DFT results

Within LAK on r2SCAN geometries, an In atom (bonded to 5 O; 3.58 Å from the defect) at an O vacancy holding one H (charge -1; as H on metal; the missing O was bonded to 3 In; nearest metals In at 1.5 Å, In at 2.1 Å, In at 2.4 Å, Zn at 2.4 Å and In at 3.6 Å) in non-crystalline In-Zn oxide of metal composition In:Zn = 2:1 (remark: such values missed their lab check, which had only other elements; a learned potential made the glass; it may ionize in a larger cell; metals trap two of the electrons, and in HSE06 such forms are almost never as stable as charge +1; includes a lasting rearrangement of the glass) is found to have a ¹¹⁵In nuclear quadrupole coupling constant (C_Q) of 314 MHz.
An In atom (bonded to 6 O; 3.97 Å from the defect) at interstitial H (charge +1; as a hydroxyl; nearest metals Ga at 2.4 Å, In at 2.7 Å, Ga at 2.8 Å, Ga at 3.0 Å and In at 3.2 Å) in non-crystalline In-Ga oxide of metal composition In:Ga = 2:1 was studied in HSE06 on r2SCAN geometries (remark: such values missed their lab check, which had only other elements; a learned potential made the glass), where its ¹¹⁵In nuclear quadrupole coupling constant (C_Q) equals 325 MHz.
An In atom (bonded to 6 O; 3.36 Å from the defect) at interstitial H (charge -1; as H on metal; nearest metals In at 1.8 Å, In at 2.2 Å, Ga at 2.6 Å, In at 2.8 Å and In at 3.4 Å) in amorphous In-Ga-Zn oxide (In:Ga:Zn = 3:1:1) was studied in HSE06 on r2SCAN geometries (remark: such values missed their lab check, which had only other elements; a learned potential made the glass; usually not the lowest form at this charge; includes a lasting rearrangement of the glass), where its ¹¹⁵In nuclear quadrupole coupling constant (C_Q) equals 186 MHz.
Within r2SCAN, an In atom (bonded to 5 O; 3.85 Å from the defect) at an O vacancy (charge 0; the missing O was bonded to 3 In and 1 Zn; nearest metals Zn at 1.7 Å, In at 2.1 Å, In at 2.1 Å, In at 2.6 Å and In at 3.5 Å) in amorphous In-Ga-Zn oxide (In:Ga:Zn = 2:1:1) (remark: such values missed their lab check, which had only other elements; a learned potential made the glass; the sign means little, as η is near 1) is found to have a ¹¹⁵In nuclear quadrupole coupling constant (C_Q) of 169 MHz and an electric field gradient asymmetry parameter of 0.94.
Within r2SCAN, an In atom (bonded to 5 O; 2.56 Å from the defect) at interstitial H (charge +1; as a hydroxyl; nearest metals Ga at 2.6 Å, In at 2.6 Å, Zn at 2.6 Å, Zn at 2.9 Å and Ga at 3.2 Å) in amorphous InGaZnO₄ (remark: such values missed their lab check, which had only other elements; a learned potential made the glass; includes a lasting rearrangement of the glass) is found to have a ¹¹⁵In nuclear quadrupole coupling constant (C_Q) of 193 MHz and an electric field gradient asymmetry parameter of 0.54.
An In atom (neighbours O at 2.05, 2.09, 2.09 and 2.11 Å; nearest metal Zn at 3.14 Å; 2.36 Å from the defect) at an O vacancy (charge +2; the missing O was bonded to 2 In and 2 Zn; nearest metals Zn at 2.1 Å, In at 2.4 Å, In at 2.5 Å, Zn at 2.5 Å and In at 3.2 Å) in a-InGaZnO (In:Ga:Zn = 3:1:2) was studied in HSE06 on r2SCAN geometries (remark: such values missed their lab check, which had only other elements; a learned potential made the glass; the sign means little, as η is near 1), where its ¹¹⁵In nuclear quadrupole coupling constant (C_Q) equals 179 MHz and its electric field gradient asymmetry parameter equals 0.86.
Within HSE06 on r2SCAN geometries, an In atom (neighbours O at 2.11, 2.13, 2.16, 2.19 and 2.21 Å; nearest metal Zn at 3.17 Å; 2.5 Å from the defect) at interstitial H (charge +1; as a hydroxyl; nearest metals Zn at 2.5 Å, In at 2.5 Å, Ga at 2.6 Å, Zn at 2.7 Å and Zn at 3.0 Å) in a-InGaZnO (In:Ga:Zn = 5:1:6) (remark: such values missed their lab check, which had only other elements; a learned potential made the glass; includes a lasting rearrangement of the glass) is found to have a ¹¹⁵In nuclear quadrupole coupling constant (C_Q) of 300 MHz and an electric field gradient asymmetry parameter of 0.14.
Within HSE06 on r2SCAN geometries, an In atom (bonded to 6 O; 3.92 Å from the defect) at interstitial H (charge +1; as a hydroxyl; nearest metals In at 2.6 Å, In at 2.7 Å, Zn at 2.9 Å, In at 3.2 Å and In at 3.3 Å) in a-InGaZnO (In:Ga:Zn = 4:2:3) (remark: such values missed their lab check, which had only other elements; a learned potential made the glass) is found to have a ¹¹⁵In nuclear quadrupole coupling constant (C_Q) of -172 MHz.
An In atom (bonded to 6 O; 2.04 Å from the defect) at an O vacancy (charge +2; the missing O was bonded to 1 In and 3 Ga; nearest metals In at 2.0 Å, Ga at 2.3 Å, Ga at 2.5 Å, Ga at 2.6 Å and Ga at 2.9 Å) in non-crystalline In-Ga oxide of metal composition In:Ga = 1:1 was studied in r2SCAN (remark: such values missed their lab check, which had only other elements; a learned potential made the glass), where its ¹¹⁵In nuclear quadrupole coupling constant (C_Q) equals -212 MHz and its electric field gradient asymmetry parameter equals 0.82.
Within r2SCAN, an In atom (neighbours O at 2.04, 2.07, 2.13 and 2.53 Å; H at 1.84 Å; nearest metal In at 3.22 Å; 1.84 Å from the defect) at an O vacancy holding one H (charge +1; as H on metal; the missing O was bonded to 3 In and 1 Zn; nearest metals In at 2.1 Å, In at 2.2 Å, Zn at 2.4 Å, In at 2.8 Å and In at 3.4 Å) in a-InGaZnO (In:Ga:Zn = 10:1:1) (remark: such values missed their lab check, which had only other elements; a learned potential made the glass; the sign means little, as η is near 1) is found to have a ¹¹⁵In nuclear quadrupole coupling constant (C_Q) of 181 MHz and an electric field gradient asymmetry parameter of 0.97.
An In atom (bonded to 6 O; to 5 O without the defect; 2.81 Å from the defect) at interstitial H (charge +1; as a hydroxyl; nearest metals In at 2.6 Å, In at 2.7 Å, In at 2.8 Å, In at 2.9 Å and In at 3.0 Å) in non-crystalline In-Ga oxide of metal composition In:Ga = 3:1 was studied in HSE06 on r2SCAN geometries (remark: such values missed their lab check, which had only other elements; a learned potential made the glass; includes a lasting rearrangement of the glass), where its ¹¹⁵In nuclear quadrupole coupling constant (C_Q) equals -262 MHz.
Within r2SCAN, an In atom (bonded to 5 O; 3.02 Å from the defect) at interstitial H (charge -1; as H on metal; nearest metals Ga at 1.7 Å, In at 2.1 Å, In at 2.4 Å, Zn at 2.8 Å and In at 3.0 Å) in a-InGaZnO (In:Ga:Zn = 1:2:1) (remark: such values missed their lab check, which had only other elements; a learned potential made the glass; usually not the lowest form at this charge; includes a lasting rearrangement of the glass) is found to have a ¹¹⁵In nuclear quadrupole coupling constant (C_Q) of 279 MHz and an electric field gradient asymmetry parameter of 0.49.
An In atom (bonded to 5 O at 2.02 to 2.29 Å) in amorphous In₂O₃ (defect-free, quenched sample 3) was studied in r2SCAN with semicore states (remark: such values missed their lab check, which had only other elements; a learned potential made the glass), where its ¹¹⁵In nuclear quadrupole coupling constant (C_Q) equals 340 MHz.
Within r2SCAN with semicore states, an In atom (bonded to 6 O at 2.09 to 2.33 Å) in amorphous In-Zn oxide (In:Zn = 1:1) (defect-free, quenched sample 4) (remark: such values missed their lab check, which had only other elements; a learned potential made the glass) is found to have a ¹¹⁵In nuclear quadrupole coupling constant (C_Q) of -260 MHz.
Within r2SCAN, an In atom (bonded to 6 O; 3.83 Å from the defect) at an O vacancy holding one H (charge +1; as H on metal; the missing O was bonded to 2 In, 1 Ga and 1 Zn; nearest metals In at 2.1 Å, Ga at 2.1 Å, In at 2.2 Å, Zn at 2.4 Å and Zn at 3.4 Å) in a-InGaZnO (In:Ga:Zn = 4:1:1) (remark: such values missed their lab check, which had only other elements; a learned potential made the glass; the sign means little, as η is near 1) is found to have a ¹¹⁵In nuclear quadrupole coupling constant (C_Q) of 213 MHz and an electric field gradient asymmetry parameter of 0.97.
An In atom (bonded to 6 O at 2.03 to 2.47 Å) in non-crystalline In-Zn oxide of metal composition In:Zn = 5:1 (defect-free, quenched sample 1) was studied in HSE06 on r2SCAN geometries (remark: such values missed their lab check, which had only other elements; a learned potential made the glass), where its ¹¹⁵In nuclear quadrupole coupling constant (C_Q) equals -302 MHz.
Within LAK on r2SCAN geometries, an In atom (with a share of the trapped electrons; neighbours O at 2.15, 2.18 and 2.46 Å; nearest metal In at 2.81 Å; 2.0 Å from the defect) at an O vacancy (charge 0; the missing O was bonded to 2 In and 2 Zn; nearest metals In at 2.0 Å, In at 2.2 Å, Zn at 2.6 Å, Zn at 3.1 Å and In at 3.7 Å) in a-InGaZnO (In:Ga:Zn = 2:1:2) (remark: such values missed their lab check, which had only other elements; a learned potential made the glass; it may ionize in a larger cell) is found to have a ¹¹⁵In nuclear quadrupole coupling constant (C_Q) of -374 MHz and an electric field gradient asymmetry parameter of 0.59.
An In atom (with a share of the trapped electrons; neighbours O at 2.20, 2.30 and 2.45 Å; nearest metal Ga at 3.03 Å; 2.65 Å from the defect) at interstitial H (charge -1; as a hydroxyl; nearest metals Zn at 2.4 Å, In at 2.7 Å, In at 2.8 Å, Ga at 2.8 Å and Ga at 3.0 Å) in a-InGaZnO (In:Ga:Zn = 1:3:2) was studied in r2SCAN (remark: such values missed their lab check, which had only other elements; a learned potential made the glass; it may ionize in a larger cell; metals trap two of the electrons, and in HSE06 such forms are almost never as stable as charge +1), where its ¹¹⁵In nuclear quadrupole coupling constant (C_Q) equals -256 MHz and its electric field gradient asymmetry parameter equals 0.80.
An In atom (bonded to 6 O; 3.48 Å from the defect) at an O vacancy holding two H (charge 0; as two H on metals; the missing O was bonded to 1 In and 2 Zn; nearest metals Zn at 2.2 Å, In at 2.2 Å, Zn at 2.4 Å, In at 2.9 Å and Zn at 3.2 Å) in a-InGaZnO (In:Ga:Zn = 2:1:3) was studied in LAK on r2SCAN geometries (remark: such values missed their lab check, which had only other elements; a learned potential made the glass), where its ¹¹⁵In nuclear quadrupole coupling constant (C_Q) equals -87 MHz.